We ran r2SCAN on PtZn4 (Im-3m) and found that its net spin moment is 0.00 Bohr magnetons per atom.
When Nb2CS2 (P3m1) is calculated with HSE06+D3, the net spin moment is 0.00 Bohr magnetons per atom.